Simulation summary

Compound & Symmetry & System & Theory & Cell volume per atom [Å³/atom] \\
\hline
Re4 Ru1 & I4/mmm & at 3 gigapascals & PET-OMat-S (machine-learned potential) & 14.7 \\
ordered Sn$_{0.4}$Si$_{0.6}$ & Cm & - & GFN1-xTB (tight binding) & 25.8 \\